DFT results

## triclinic ordered Ga$_{2}$Te$_{1.5}$Se$_{1.5}$ (space group P1), P = 8 GPa
DFT-HSE06 results
theoretical minimum vertical band gap: 1.680 eV

## trigonal Sc-Cd-Ga compound Sc$_{2}$CdGa$_{3}$ (space group P3m1)
PET-OMat-S (machine-learned potential) results
bulk elastic modulus: 74 GPa